HSE06+SOC gives electrons in K3B6O10Cl (space group R3m) a Seebeck coefficient at 600 K (doping 1e+18 per cm³) of -503 μV/K, a Seebeck coefficient at 600 K (doping 1e+19 per cm³) of -308 μV/K and a Seebeck coefficient at 600 K (doping 1e+20 per cm³) of -131 μV/K.